Simulation summary

Formula & Case & Theory & Remark & Segregation energy from the film's middle (negative if favorable) [eV per In] \\
\hline
free-standing (001) slab of monoclinic (P21/c) HfO$_{2}$ with 6 cation layers & 2×1 cell, bare, doped with 2 In for Hf and 1 O vacancy per 53 Å² cell, dopants in the outermost cation layer & PBEsol on r²SCAN+rVV10 geometries & the same calculation in r2SCAN+rVV10 missed its lab check & -1.021 \\
free-standing (-111) slab of monoclinic (P21/c) ZrO$_{2}$ with 6 cation layers & bare, doped with 2 In for Zr and 1 O vacancy per 44 Å² cell, dopants in the second cation layer & LDA on r²SCAN+rVV10 geometries & the same calculation in r2SCAN+rVV10 missed its lab check; includes a move of the O vacancy to the surface & -0.368 \\
free-standing (001) slab of monoclinic (P21/c) Hf$_{0.5}$Zr$_{0.5}$O$_{2}$ with 6 cation layers & Hf and Zr in alternate planes, 2×1 cell, bare, doped with 2 In for Hf and 1 O vacancy per 53 Å² cell, dopants in the outermost cation layer at the face with the lower vacuum level before doping & one-shot HSE06 on r²SCAN+rVV10 orbitals and geometries & the same calculation in r2SCAN+rVV10 missed its lab check & -0.897 \\
freestanding Ga$_{2}$O$_{3}$ membrane with (100) faces and 6 cation layers, taken from the β polymorph (C2/m) & indexed on a 12.2 × 3.0 × 5.8 Å cell, 2×1 cell, bare, doped with 1 In for Ga per 35 Å² cell, dopants in the outermost cation layer & PBEsol on r²SCAN+rVV10 geometries & the same calculation in r2SCAN+rVV10 missed its lab check & -0.378 \\